DFT results

ferroelectric lithium niobate, Ir at the Nb position (Ir_Nb), 1 out of 8
functional: GGA-PBEsol
substitutional energy: 7.90 eV

BaAuSn (P-6m2), (11-20) surface, 12.2 Å film
functional: HSE
remark: doubtful: it includes the strain energy of another functional's geometry
surface energy: 0.67 J m⁻²

Hf2TiC3 (P-3m1)
functional: HSE
density of electronic states g(E) within roughly 0.4 eV on either side of the Fermi level: 0.107 states/eV per atom

silver chromium titanium sulfide (AgCrTiS4) (P2/m), neutral vacant Ti site (Va_Ti), vs. pure elements, 28 atoms/cell
functional: r2SCAN+rVV10
defect formation energy: 6.42 eV

lead cadmium iodide (PbCdI4) (C2/m), 2D slab, 2 ML
functional: HSE06+D3
ionization energy: 6.65 eV

ordered Ba0.5Ca0.5TaO3 (P4/mmm), neutral interstitial F (F_i), calculated in a cell of 30 atoms
functional: r²SCAN
density of electronic states g(E) within roughly 0.4 eV on either side of the Fermi level: 0.226 states/eV per atom

Ti-Au-Al compound TiAuAl, (11-20) thin film, ~11 Å thick, outermost Al replaced by In
functional: GGA-PBEsol
density of electronic states g(E) within roughly 0.2 eV on either side of the Fermi level: 1.038 states/eV per atom

SrYAuSe3 (P21/m), (010) surface, 10.2 Å film
functional: HSE12
E_vac − E_CBM: 3.60 eV

barium indium germanide (BaIn4Ge2) (P4_2/mnm), (001) slab, 11.2 Å thick film
functional: GGA-PBEsol
work function: 3.82 eV

yttrium germanide (Y5Ge3) (P6_3/mcm)
functional: HISS
density of electronic states g(E) within roughly 0.4 eV on either side of the Fermi level: 0.391 states/eV per atom

CaCs2Cl2IBr (Cmcm)
functional: HSE
atomic volume: 40.4 Å³ per atom

Nb5SnGe2 (Fmmm), neutral Nb-on-Sn antisite, 32-atom cell
functional: HSE
density of electronic states g(E) within roughly 0.4 eV on either side of the Fermi level: 0.376 states/eV per atom

Pb4MgTe2SSe2 (I4mm)
functional: HSE
theoretical E_g: 0.87 eV

GaN (gallium nitride) (P-6m2)
functional: rev-vdW-DF2
incompressibility: 88 GPa
observed: GaN (wurtzite, P63mc): bulk modulus = 207 GPa (single crystal, X-ray diffraction)

Cr2Si2O7 (C2/m), Ni at the Cr position (Ni_Cr), 1 out of 6
functional: HSE
remark: not the ground state
theoretical largest eigenvalue gap in the neighborhood of the Fermi level: 3.654 eV
theoretical energy gap between occupied and unoccupied states: 0.000 eV
total spin moment m_s of the cell: 16 μB
maximum local spin moment: 2.836 μB

Ta-Ni-Pt compound Ta8Ni3Pt (P422)
functional: PET-OMat-S (machine-learned potential)
incompressibility: 213 GPa

Hf4Zr2VSb2 (Amm2)
functional: GGA-PBEsol
ρ: 10.62 g/cm3
mean NN distance: 2.815 Å
lattice constant a: 3.647 Å
b-axis lattice constant: 13.31 Å
cell parameter along the c axis: 7.670 Å
average bond length from Zr to its 2 closest atoms: 2.618 Å

Ga4NP2Sb (P3m1), (11-20) surface, 7.6 Å film
functional: r2SCAN+D3(BJ)-ATM
ionization energy: 5.09 eV

La-Pt-Mg-In compound La4Pt4MgIn (P4/m)
functional: r²SCAN
heat of formation: -1.13 eV atom⁻¹

yttrium silver tin telluride (YAgSnTe3) (P2_1/m), (010) slab, 8.5 Å thick film
functional: HSE
ionization energy: 5.46 eV

titanium platinum nickel germanide (Ti4Pt3NiGe4) (R3m), neutral vacant Ge site (Va_Ge) (site 2 of 4), vs. pure elements, 36 atoms/cell
functional: vdW-DF2
remark: doubtful: it includes the strain energy of another functional's geometry
defect formation energy: 2.26 eV

Ag-Cu compound Ag4Cu3 (I4mm), (100) slab, 5.6 Å thick film
functional: r2SCAN+SOC
remark: doubtful: the cells may differ in a second way, such as a distortion that only some of them made, so their differences needn't come from the stated change
density of electronic states g(E) within roughly 0.2 eV on either side of the Fermi level: 0.297 states/eV per atom

Sc-Ga compound Sc5Ga3 (C2/m), In at the Ga position (In_Ga) (site 2 of 2), 1 out of 12
functional: PET-OMat-S (machine-learned potential)
substitutional energy: 0.49 eV

RbMnI3 (P63/mmc), Al substituting for Mn, 1 in 6
functional: r²SCAN
substitutional energy: 1.50 eV